When C2NbSi (space group P3m1, no. 156) (+2.4% [0001] uniaxial strain) is calculated with MS2, the computed Eg is 0.00 eV.
When Co2Cr3Si (space group Fd-3m, no. 227) is calculated with GGA-PBE, the largest atomic spin magnetic moment is 0.810 μ_B.
When AlGaO6Sc2 (space group P-6m2, no. 187) (at 8 gigapascals) is calculated with RPBE, the computed Eg^dir is 3.998 eV.
When ordered In0.5Al0.5N (space group C2, no. 5) is calculated with GGA-PBEsol, the average volume per atom is 12.3 A^3/atom.
When BaO2Sn (space group P4mm, no. 99) is calculated with DFT-LDA (remark: doubtful), the reciprocal of the direction-averaged inverse hole effective mass is 0.767 m0.
We ran GGA-PBEsol on GaIn3N6Sc2 (space group Cm, no. 8) (-3% biaxial strain parallel to (100)) and found that its lattice parameter along the a axis is 14.46 Å, its lattice parameter b is 3.126 Å, its c-axis lattice parameter is 6.183 Å, its calculated density is 7.167 g cm⁻³, its mean distance to the closest neighbouring atom is 2.174 Å and its minimum first-shell distance around In is 2.198 Å.
When PtCu (space group P4/mmm) (at 6 GPa) is calculated with r²SCAN, the electronic DOS in a window of about ±0.2 eV centered on the Fermi energy is 0.774 states/eV per atom and the mean Fermi velocity ⟨vF⟩ is 4.472 10⁵ m/s.
When BiNbO6Sr2 (space group I4/m, no. 87) is calculated with MACE-MPA-0 (machine-learned potential), the average volume per atom is 15.4 A^3/atom.
When TiWAl6 (space group C2/m) is calculated with PET-MAD-S 1.6 (machine-learned potential), the heat of formation is -0.34 eV/atom.
When ordered Ge0.5Si2.5N4 (space group R-3m, no. 166) (-1% biaxial strain parallel to (0001)) is calculated with GFN1-xTB (tight binding), the computed Eg^dir is 2.412 eV.
When Mo2NbW (space group Fm-3m, no. 225) is calculated with r²SCAN, the modulus of rigidity (Hill average) is 114.3 GPa, the aggregate Young's modulus Y (VRH) is 299.1 GPa, the single-crystal elastic constant C11 is 470.0 GPa, the single-crystal elastic constant C12 is 155.2 GPa, the single-crystal elastic constant C44 is 92.04 GPa and the νH is 0.308.
When AlGaInSb3 (space group P3m1, no. 156) (-1.2% biaxial strain parallel to (0001)) is calculated with GGA-PBEsol, the computed Eg is 0.00 eV.